First-principles data

formula & symmetry & system & expt. & theory & remark & result \\
\hline
Pd$_{9}$Pb$_{2}$Ge & P$\bar{3}$m1, #164 & - & - & LDA & - & density of electronic states g(E) within roughly 0.4 eV on either side of the Fermi level 0.459 states/eV per atom \\
SrPbW2Se8 & I-4 & - & - & PBE0 & - & calculated VBM–CBM gap 1.86 eV \\
WP & I41md & - & - & HSEsol & - & density of electronic states g(E) within roughly 0.2 eV on either side of the Fermi level 0.425 states/eV per atom; average Fermi velocity 5.626 10⁵ m/s \\
Rb$_{2}$CoF$_{4}$ & I4/mmm, #139 & spins alternating (001) planes & - & r²SCAN & doubtful: the run may have ended in a false, metastable or unconverged electronic or spin state & density of electronic states g(E) within roughly 0.4 eV on either side of the Fermi level 0.401 states/eV per atom \\
NaHS (sodium bisulfide) & P2$_{1}$/m, #11 & - & - & BEEF-vdW & - & mean atomic volume 17.6 Å³/atom \\
Ca$_{4}$HfPtO$_{8}$ & P2/m, #10 & -3% biaxial strain in the (010) plane & - & r²SCAN & - & mean atomic volume 12.3 Å³/atom \\
GdSc2ZnN & P4/mmm & at 7.5 GPa & - & GGA-PBEsol & - & relative change in volume ΔV/V$_{0}$ -6.368 % \\
ordered Sr$_{0.75}$Ca$_{0.25}$O$_{3}$ & C2, #5 & +1.8% shear strain between [010] and [001] & - & GGA-PBEsol & - & direction-averaged hole mass m$_{h}$ (harmonic mean) 2.157 m₀; E$_{strain}$ 0.241 meV atom⁻¹; shear stress τ 0.313 GPa \\
GeSeTe & - & 2D form, -0.5% biaxial strain in its plane & - & vdW-DF-cx & - & density of electronic states g(E) within roughly 0.2 eV on either side of the Fermi level 0.672 states/eV per atom; E$_{strain}$ 0.547 meV atom⁻¹; avg. in-plane σ$_{2D}$ (tension > 0) -0.373 N/m \\
Rh4NiSi2 & R-3m & - & - & GGA-PBEsol & - & bulk modulus B$_{0}$ 240 GPa \\
Na$_{2}$AgBiS$_{4}$ & P$\bar{4}$2c, #112 & P-4 order with 67% unlike pairs & - & GAM & - & calculated VBM–CBM gap 0.25 eV \\
NaSrSb & P6$_{3}$/mmc, #194 & -0.5% uniaxial strain along [1-100] & - & TPSSh & - & calculated VBM–CBM gap 0.34 eV \\
TiCo & Pm$\bar{3}$m, #221 & - & band gap 0 eV (a metal, no gap) & GW (G0W0@PBEsol) & - & calculated VBM–CBM gap 0.00 eV \\
ordered PbMg$_{0.5}$Zn$_{1.5}$S$_{3}$ & Pm, #6 & - & - & r²SCAN & - & density ρ 4.965 g/cc; average nearest-neighbor distance 2.430 Å; a-axis lattice constant 6.797 Å; cell parameter along the b axis 3.919 Å; c-axis length 10.63 Å; angle β between the conventional lattice vectors a and c 102.3 deg \\
Mg$_{2}$Lu$_{2}$Pt$_{3}$ & R$\bar{3}$m, #166 & - & - & PET-OMat-S (machine-learned potential) & - & modulus of rigidity (Hill average) 32.55 GPa; Young's modulus E in the Hill approximation 87.48 GPa; elastic stiffness coefficient c$_{11}$ 148.3 GPa; elastic stiffness coefficient c$_{12}$ 83.54 GPa; elastic stiffness coefficient c$_{13}$ 61.03 GPa; elastic stiffness coefficient c$_{33}$ 137.0 GPa \\
MnPd & P4/mmm, #123 & +2% biaxial strain in the (001) plane & unstrained MnPd (CuAuI type, P4/mmm): ordered moment 4.4 μB (for Mn, 298 K, neutron diffraction) & GGA-PBEsol & not the ground state & density of electronic states g(E) within roughly 0.2 eV on either side of the Fermi level 0.507 states/eV per atom; average Fermi velocity 5.505 10⁵ m/s; electron spin polarization in an energy window around E$_{F}$ -44.59 %; maximum local spin moment 3.962 Bohr magnetons \\